First-principles data

CuGa3Sb2Te2 in P-4m2 by r²SCAN (remark: doubtful) → lattice thermal conductivity along the c axis at 300 K 13.50 W/(m K)
MgHfO3 in R3c by PBEsol (remark: doubtful) → lattice thermal conductivity along the c axis at 300 K 12.27 W/(m K)
CuIn2PS2 in I-4m2 by r²SCAN (remark: doubtful) → lattice thermal conductivity along the c axis at 300 K 6.247 W/(m K)
AlB2As3 in I-4m2, at 2.5 GPa by PBEsol (remark: doubtful: two programs disagree under PBEsol) → lattice thermal conductivity along the c axis at 300 K 54.58 W/(m K)